Simulation summary

Within derived from AMSET without the carriers' screening of phonons (r2SCAN's bands fitted to HSE06's, with spin-orbit coupling), and from the phonons' Boltzmann equation (r2SCAN+rVV10), Cd2SeS (R3m) is found to have a ZT_max (n-type, T = 900 K, κph scaled from 300 K) of 0.278.

CdGaPS (R3m) was studied in derived from AMSET without the carriers' screening of phonons (r2SCAN's bands fitted to HSE06's, with spin-orbit coupling), and from the phonons' Boltzmann equation (r2SCAN+rVV10), where its ZT_max (n-type, T = 900 K, κph scaled from 300 K) equals 0.129.

Within derived from AMSET without the carriers' screening of phonons (r2SCAN's bands fitted to HSE06's, with spin-orbit coupling), and from the phonons' Boltzmann equation (r2SCAN), BiZnO3 (R3) is found to have a ZT_max (n-type, T = 900 K, κph scaled from 300 K) of 0.262.

schafarzikite-type MgSb2O4 was studied in derived from AMSET without the carriers' screening of phonons (r2SCAN's bands fitted to HSE06's, with spin-orbit coupling), and from the phonons' Boltzmann equation (r2SCAN), where its ZT_max (n-type, T = 900 K, κph scaled from 300 K) equals 0.208.

YVO4 (I41/amd) was studied in derived from AMSET without the carriers' screening of phonons (r2SCAN's bands fitted to HSE06's, with spin-orbit coupling), and from the phonons' Boltzmann equation (r2SCAN), where its ZT_max (n-type, T = 900 K, κph scaled from 300 K) equals 0.0685.

BiIn2GaS6 (P21/m) was studied in derived from AMSET without the carriers' screening of phonons (r2SCAN's bands fitted to HSE06's, with spin-orbit coupling), and from the phonons' Boltzmann equation (r2SCAN+rVV10), where its ZT_max (n-type, T = 900 K, κph scaled from 300 K) equals 0.311.

Mg2ZnSeS2 (Cmc21) was studied in derived from AMSET without the carriers' screening of phonons (r2SCAN's bands fitted to HSE06's, with spin-orbit coupling), and from the phonons' Boltzmann equation (r2SCAN+rVV10), where its ZT_max (n-type, T = 900 K, κph scaled from 300 K) equals 0.097.

BiSc3S6 (P21/m) was studied in derived from AMSET without the carriers' screening of phonons (r2SCAN's bands fitted to HSE06's, with spin-orbit coupling), and from the phonons' Boltzmann equation (r2SCAN+rVV10), where its ZT_max (n-type, T = 900 K, κph scaled from 300 K) equals 0.107.

Within derived from AMSET without the carriers' screening of phonons (r2SCAN's bands fitted to HSE06's, with spin-orbit coupling), and from the phonons' Boltzmann equation (r2SCAN+rVV10), Cd2Zn2SeS3 (C2) is found to have a ZT_max (n-type, T = 900 K, κph scaled from 300 K) of 0.175.

Mg3In2Se6 (R3) was studied in derived from AMSET without the carriers' screening of phonons (r2SCAN's bands fitted to HSE06's, with spin-orbit coupling), and from the phonons' Boltzmann equation (r2SCAN+rVV10), where its ZT_max (n-type, T = 900 K, κph scaled from 300 K) equals 0.262.

Within derived from AMSET without the carriers' screening of phonons (r2SCAN's bands fitted to HSE06's, with spin-orbit coupling), and from the phonons' Boltzmann equation (r2SCAN), chalcopyrite MgSiAs2 is found to have a ZT_max (n-type, T = 900 K, κph scaled from 300 K) of 0.303.

Within derived from AMSET without the carriers' screening of phonons (r2SCAN's bands fitted to HSE06's, with spin-orbit coupling), and from the phonons' Boltzmann equation (r2SCAN), Mg3V2O8 (Cmce) is found to have a ZT_max (n-type, T = 900 K, κph scaled from 300 K) of 0.019.

Within derived from AMSET without the carriers' screening of phonons (r2SCAN's bands fitted to HSE06's, with spin-orbit coupling), and from the phonons' Boltzmann equation (r2SCAN), Cu2InAlS4 (I-4) is found to have a ZT_max (n-type, T = 900 K, κph scaled from 300 K) of 0.275.

Within derived from AMSET without the carriers' screening of phonons (r2SCAN's bands fitted to HSE06's, with spin-orbit coupling), and from the phonons' Boltzmann equation (r2SCAN), Zn3InAlO6 (R3m) is found to have a ZT_max (n-type, T = 900 K, κph scaled from 300 K) of 0.0247.

Within derived from AMSET without the carriers' screening of phonons (r2SCAN's bands fitted to HSE06's, with spin-orbit coupling), and from the phonons' Boltzmann equation (r2SCAN+rVV10), CdBe4Te5 (I-4) (temperature: 900, bands: hse06, carriers: electrons, doping: 19) is found to have a ZT_max (n-type, T = 900 K, κph scaled from 300 K) of 0.549.

Within derived from AMSET without the carriers' screening of phonons (r2SCAN's bands fitted to HSE06's, with spin-orbit coupling), and from the phonons' Boltzmann equation (r2SCAN), La(CN2)Cl (P21/m) is found to have a ZT_max (n-type, T = 900 K, κph scaled from 300 K) of 0.223.

Within derived from AMSET without the carriers' screening of phonons (r2SCAN's bands fitted to HSE06's, with spin-orbit coupling), and from the phonons' Boltzmann equation (r2SCAN), HgZn3S4 (Pmn21) is found to have a ZT_max (n-type, T = 900 K, κph scaled from 300 K) of 0.245.

Within derived from AMSET without the carriers' screening of phonons (r2SCAN's bands fitted to HSE06's, with spin-orbit coupling), and from the phonons' Boltzmann equation (r2SCAN), BaMg2S3 (Immm) is found to have a ZT_max (n-type, T = 900 K, κph scaled from 300 K) of 0.165.

Mg2CdZn2Se5 (Imm2) was studied in derived from AMSET without the carriers' screening of phonons (r2SCAN's bands fitted to HSE06's, with spin-orbit coupling), and from the phonons' Boltzmann equation (r2SCAN+rVV10), where its ZT_max (n-type, T = 900 K, κph scaled from 300 K) equals 0.189.

BeGeP2 (I-42d) was studied in derived from AMSET without the carriers' screening of phonons (r2SCAN's bands fitted to HSE06's, with spin-orbit coupling), and from the phonons' Boltzmann equation (r2SCAN+rVV10), where its ZT_max (n-type, T = 900 K, κph scaled from 300 K) equals 0.229.

BaY2Te4 (Pnma) was studied in derived from AMSET without the carriers' screening of phonons (r2SCAN's bands fitted to HSE06's, with spin-orbit coupling), and from the phonons' Boltzmann equation (r2SCAN+rVV10), where its ZT_max (n-type, T = 900 K, κph scaled from 300 K) equals 0.448.

LuCuO3 (Pnma) was studied in derived from AMSET without the carriers' screening of phonons (r2SCAN's bands fitted to HSE06's, with spin-orbit coupling), and from the phonons' Boltzmann equation (r2SCAN+U), where its ZT_max (n-type, T = 900 K, κph scaled from 300 K) equals 0.383.

Within derived from AMSET without the carriers' screening of phonons (r2SCAN's bands fitted to HSE06's, with spin-orbit coupling), and from the phonons' Boltzmann equation (r2SCAN), Lu2WO6 (P2/c) is found to have a ZT_max (n-type, T = 900 K, κph scaled from 300 K) of 0.031.

Zn2TeSe (P-4m2) was studied in derived from AMSET without the carriers' screening of phonons (r2SCAN's bands fitted to HSE06's, with spin-orbit coupling), and from the phonons' Boltzmann equation (r2SCAN+rVV10), where its ZT_max (n-type, T = 900 K, κph scaled from 300 K) equals 0.142.